Crystal & Space group & System & Functional & Remark & Surface formation energy [J m⁻²] \\
\hline
Au1 Ga3 Ge2 La3(10-10) surface & P-62m & 6.3 Å thick film & GGA-PBEsol & - & 0.94 \\
La2NiPtO6 & P21/c & (010) surface, 11.3 Å film & MACE-MPA-0 (machine-learned potential) & - & 1.16 \\
Mg1 Ni1(10-10) surface & P6$_3$/mmc & 4.3 Å thick film & HSE & doubtful: it includes the strain energy of another functional's geometry & 1.37 \\
Ba1 O5 Rh1 Sr2(010) surface & Immm & 11.9 Å thick film & optPBE-vdW & doubtful: it includes the strain energy of another functional's geometry & 1.55 \\
Ca1 In4 Ir1(001) surface & Pmma & 22.3 Å thick film & HSEsol & doubtful: it includes the strain energy of another functional's geometry & 1.07 \\
Nb1 Ti5(010) surface & Amm2 & 9.8 Å thick film & MS0 & doubtful: it includes the strain energy of another functional's geometry & 1.99 \\
RbLi2F3 & I4/mmm & (100) surface, 7.7 Å film & HSE & - & 0.38 \\
Pd1 Rh2(0001) surface & P-3m1 & 6.6 Å thick film & HISS+SOC & doubtful: it includes the strain energy of another functional's geometry & 2.46 \\
C1 Sn1 Ti3(100) surface & P4/mbm & 8.9 Å thick film & r2SCAN+SOC & - & 2.07 \\
K1 Sb1 Sr1(10-10) surface & P6$_3$/mmc & 20.0 Å thick film & GGA-PBEsol & - & 0.89 \\
Bi2 La3 Te1(100) surface & Immm & 9.2 Å thick film & DFT-LDA & doubtful: it includes the strain energy of another functional's geometry & 0.99 \\
Ba1 Ir1(10-10) surface & P6$_3$/mmc & 11.3 Å thick film & r²SCAN & doubtful: the cells may differ in a second way, such as a distortion that only some of them made, so their differences needn't come from the stated change & 0.80 \\
AuAsO4 & I-4 & (100) surface, 12.1 Å film & r²SCAN & - & 0.45 \\
P4 Pd2 Sr1(100) surface & I4/mmm & 6.9 Å thick film & GGA-PBEsol & - & 0.67 \\
Li2O & P42/mnm & (001) surface, 4.6 Å film & HSE & - & 1.28 \\
Ag3 Au4 La2(001) surface & Fmmm & 21.7 Å thick film & BEEF-vdW & doubtful: it includes the strain energy of another functional's geometry & 0.80 \\